Computed values

According to RPBE-D3(0) on r2SCAN+rVV10 geometries, a lone F atom on a single substrate-free layer of pristine 2D h-BN (at the transition state for passing through) (remark: bonds of the sheet break open) has a total m<sub>spin</sub> of 1 Bohr magnetons.
According to r2SCAN ΔSCF on r2SCAN+rVV10 geometries, a surface Ga atom (bonded to 3 O, and to Cl of the adsorbate; 1.1 Å below the adsorbate-free surface's top heavy atom) beside reacted SiH2Cl2 (split into ClH2Si (on O) and Cl (on Ga)) on amorphous InGaZnO<sub>4</sub> with 6.9 OH groups/nm² (coverage 0.86 per nm²) (remark: its lab check passed, but had no case like this; one small patch, and a learned potential made the glass; the surface is metastable, as it has a lower form; its calibration, in a metal, may not carry over; other products may be lower) has a Ga 2p3/2 core ionization energy (relative to the vacuum level of the surface with no adsorbate, calibrated using one experimental peak) of 1122.42 eV.
According to DFT-r2SCAN, a Ga atom (bonded to 4 O; 3.81 Å from the defect) at interstitial H (charge -1; as H on metal; nearest metals Ga at 1.7 Å, Ga at 1.8 Å, Ga at 2.3 Å, Ga at 2.8 Å and In at 3.3 Å) in amorphous In-Ga oxide (In:Ga = 1:5) (remark: not checked against measurements; a learned potential made the glass; usually not the lowest form at this charge; without the cell's charged background, about 0.2 eV higher per unit of positive charge; with the core hole its sign may differ) has a ΔE<sub>B</sub>(Ga 1s, initial state) with respect to the pristine-film Ga average of -0.17 eV and a Ga 1s binding energy shift in the initial-state approximation, relative to the same atom without the defect of -0.07 eV.
According to r2SCAN+rVV10, a Cl atom (bonded to Hf, and to Cu of the surface; one of 3 alike) of intact adsorbed HfCl4 on clean Cu(111) (coverage 1.14 per nm²) has a chlorine–hafnium bond length of 2.47 Å, a Cl–Cu bond length to the surface of 2.43 Å and a height h above the top non-H atom of the adsorbate-free slab of 2.4 Å.
At the r2SCAN+rVV10 level, the reaction Zn* + 2 F* + 2 CF3COOH(g) → Zn vacancy + Zn(CF3COO)2(g) + 2 HF(g) at a top Zn atom (originally bonded to 4 F and 1 O) on fluorinated w-ZnO(10-10) (11.9 F/nm²) (1.34 nm² cell) (remark: this method missed its lab check on which materials etch; the surface is metastable, as it has a lower form) shows an overall reaction energy per atom removed of 2.28 eV.
At the ωB97M-V/SMD//B3LYP-D4 level, the rupture of the Si–N linkage upon OH⁻ attack on Si(NH<sub>2</sub>)<sub>2</sub>(OH)–NHSiH<sub>3</sub> (a molecular model of silicon nitride) in aqueous media (1 further explicit water, etchant at 1 mol/L, associative path) (remark: this method missed its lab check; with so few waters the separated reactants lie too high, so the etchant seems too reactive; ωB97M-V's Si-N barriers are far below those from measured etch rates) shows an activation free energy at 25 °C (largest rise from the reactants or any earlier minimum) of 49.5 kJ mol⁻¹, a log10 of the pseudo-first-order Eyring rate constant per bond in s⁻¹ at 25 °C and 1 mol/L etchant of 4.1 and a log_10 of the per-bond second-order Eyring rate constant (M⁻¹ s⁻¹) at 25 °C in the dilute limit of 5.4.
According to r2SCAN with HSE06 band edges, an interstitial nitrogen atom in zinc blende AlP (F-43m) (remark: a lower state may be missing; such peaks were too low in GaN) has an emission peak energy for radiative hole capture in charge state -1 of 1.14 eV.
According to r2SCAN+rVV10 + harmonic transition-state theory on rescaled rev-vdW-DF2 geometries and vibrations, outward diffusive transport of oxygen at the aluminum termination of θ-CuAl<sub>2</sub>(001) (the most weakly bound atom of an adsorbed layer of 5.5 O atoms/nm² (4 per cell), with the others left on the surface, from its most stable site up to 2.15 Å deep to that on the surface) (remark: not checked against measurements) has a log₁₀ k (T = 200 °C, k in s⁻¹) of 2.1, a log₁₀ k (T = 300 °C, k in s⁻¹) of 4.0 and a log₁₀ k (T = 400 °C, k in s⁻¹) of 5.3.
According to rev-vdW-DF2, AlH(CH<sub>3</sub>)<sub>2</sub>Cl adspecies on the Al termination of RuAl(100) has a r(Al–Cl) within the adsorbate of 2.67 Å and a r(Al–H) within the adsorbate of 1.80 Å.
According to r2SCAN+rVV10, the TiN/o-ZrO<sub>2</sub>/TiN stack in short circuit ((001)-oriented Pca2_1 film, Ti-terminated (111) electrodes) (6 cation planes thick, rock-salt TiN strained to fit the film, abrupt single-domain model, polarization counted from cubic fluorite, planes counted from the interface that the polarization points away from) (remark: not checked against measurements) has an electronic density of states D(E<sub>F</sub>) in cation layer 1 of 0.23 per eV per cation, an electronic density of states D(E<sub>F</sub>) in cation layer 2 of 0.021 per eV per cation, an electronic density of states D(E<sub>F</sub>) in cation layer 3 of 0.0043 per eV per cation, an electronic density of states D(E<sub>F</sub>) in cation layer 4 of 0.022 per eV per cation, an electronic density of states D(E<sub>F</sub>) in cation layer 5 of 0.078 per eV per cation and an electronic density of states D(E<sub>F</sub>) in cation layer 6 of 0.33 per eV per cation.
According to B2GP-PLYP-D3(BJ)//ωB97X-D3(BJ), the reaction RuH<sub>2</sub>Cl(g) → RuH<sub>2</sub>(g) + Cl(g) (remark: not checked against measurements; a species has a lower, rearranged form) has a bond dissociation energy (BDE) at 0 K of 3.41 eV.
At the DFT-r2SCAN level, P on Si's site at the antiphase boundary on (110) in SiC (F-43m) (after sliding sideways from the ideal structure, charge +1) (remark: not checked against measurements; the reference site may not be converged) shows a ΔE<sub>seg</sub> (site adjacent to the fault plane, nearest position, negative = segregation favored) of -0.782 eV.
At the r2SCAN+rVV10 level, the reaction Si-CH3 + H2S → Si-SH + CH4 of one molecule with one Si-CH3 bond in Si<sub>27</sub>C<sub>18</sub>O<sub>45</sub>H<sub>54</sub> model of organosilicate glass (SiCOH) with a methyl-to-silicon ratio of 2:3 (lowest found in a search over such bonds) (remark: this method missed its lab check on reaction energies; the glass is a bond-switching model) shows a final-state energy relative to the free reactant molecule and pristine glass (by-product in the gas phase, negative if exoergic) of -0.73 eV.
At the rev-vdW-DF2 level, Sb_6 cluster supported on a WSe<sub>2</sub> monolayer (unreacted with the surface) (remark: the same calculation in r2SCAN+rVV10 missed its lab check; the flat form isn't level) shows an energy of the heaped or upright form less the flat-lying form of -1.64 eV.
At the DLPNO-CCSD(T)/CBS//B3LYP-D4 plus ωB97M-V/SMD solvation level, the rupture of the Si–N linkage upon OH⁻ attack on Si(OH)<sub>3</sub>–NH<sub>2</sub> (a molecular model of silicon nitride) in aqueous media (3 further explicit waters, etchant at 1 mol/L, associative path) (remark: this method missed its lab check) shows a Gibbs free energy of the third intermediate (adduct) relative to the separated reactants at 25 °C of -8.3 kJ mol⁻¹, a ΔG(TS4) vs. separated reactants (Si–N cleavage, 25 °C) of -6.6 kJ mol⁻¹ and a product-complex free energy at 25 °C, referenced to the free reactants of -51.3 kJ mol⁻¹.
At the r2SCAN-D4//ωB97X-D3(BJ) level, the gas-phase reaction between NbF<sub>5</sub> and SiH<sub>3</sub> yielding NbF<sub>4</sub> and SiH<sub>3</sub>F by abstraction (remark: the same calculation in ωB97M-V missed its lab check on transition metals' reaction enthalpies) shows a reaction enthalpy ΔH<sub>r</sub> (298 K) of -71.0 kJ mol⁻¹.
At the rev-vdW-DF2 level, IrCl(CO) on the (111) surface of iridium (remark: this method missed its lab check) shows a formation energy referenced to solid Ir and gas-phase CH<sub>4</sub>, H<sub>2</sub>O, HCl and H<sub>2</sub> of 0.87 eV.
At the r2SCAN+rVV10 level, the etch step *Hf + *NH2 + HCl(g) + H2O(g) → *Hf-Cl + H2O(g) + NH3(g) (HCl turning NH2 into NH3, with H2O as the proton's relay) on aminated monoclinic HfO<sub>2</sub>(001) with 3.8 nm⁻² of bridging NH<sub>2</sub> and 3.8 nm⁻² of bridging OH (1.06 nm² cell) (remark: not checked against measurements; the surface is metastable, as it has a lower form) shows a combined adsorption energy of the two reactant molecules before reaction (negative = exothermic) of -1.20 eV, a ΔE<sub>r</sub> from isolated reactants to desorbed products of -0.20 eV, a reaction energy from the separated reactants to the separated products, at the best site found of -0.58 eV and a reaction energy before product desorption, relative to the separated reactants of -1.85 eV.
At the rev-vdW-DF2 level, the band of the symmetric Hf-Cl stretch of Cl bonded to Hf (one mode per cell) at the reacting site after the step Ge-H* + HfCl4 → Ge-HfCl3* + HCl on fully H-covered Ge(111) surface (one terminal H per first-layer Ge) (1.2 nm² cell) (remark: not checked against measurements; the product may have lower forms) shows an integrated IR absorption intensity per cell, polarised along the surface normal of 12 km/mol.
At the scalar-relativistic r2SCAN level, the gallium–ruthenium neutral-atom pair in isolation (lowest electronic state found, relative to the separate atoms) (remark: not checked against measurements) shows an interaction energy ΔE<sub>int</sub> at 2.2 Å of -2.256 eV.
At the ωB97M-V//r2SCAN+rVV10 level, the reaction O-H* + Ru(EtCp)2 → O-Ru(EtCp)* + EtCpH (Ru(EtCp)2 = bis(ethylcyclopentadienyl)ruthenium) at a full inhibitor layer of trimethoxy(phenyl)silane (bound by SiPh(OMe)3 + H* → SiC8H11O2* + CH4O; 2.1 per nm²) on amorphous SiO<sub>2</sub> with 4.1 OH/nm² (1.45 nm² cell) (remark: not checked against measurements; one patch of a glass that a learned potential made; the slab has a lower form) shows a saddle-point energy relative to the isolated reactants of 2.16 eV, an activation barrier relative to the adsorbed state of 3.04 eV, a ΔE, separated reactants → adsorbed products of 1.23 eV and an overall energy change of reaction from isolated reactants to isolated products of 1.85 eV.
At the DD-RSH-CAM level, copper at the aluminum position in rhombohedral AlF<sub>3</sub> (remark: this method missed its lab check on levels) shows a photoluminescence linewidth at room temperature for recombination of a conduction-band electron with the defect in charge state 0 of 1.01 eV.
At the DFT-r2SCAN level, Co1 In5 Y1 (P4/mmm) (r2SCAN structure) shows an a-axis ρ₀λ figure of merit in the constant-mean-free-path approximation of 16.6 ×10⁻¹⁶ Ω m², a c-axis ρ₀λ figure of merit in the constant-mean-free-path approximation of 28.4 ×10⁻¹⁶ Ω m² and a resistivity-mean free path product ρλ in the constant-λ approximation (from the orientationally averaged conductivity) of 19.2 ×10⁻¹⁶ Ω m².
At the r2SCAN + SOC level, B2 Ca1 Rh3 (P6/mmm) (r2SCAN structure) shows an a-axis ρ₀λ figure of merit in the constant-mean-free-path approximation of 28.5 ×10⁻¹⁶ Ω m², a c-axis ρ₀λ figure of merit in the constant-mean-free-path approximation of 16.8 ×10⁻¹⁶ Ω m² and a resistivity-mean free path product ρλ in the constant-λ approximation (from the orientationally averaged conductivity) of 23.1 ×10⁻¹⁶ Ω m².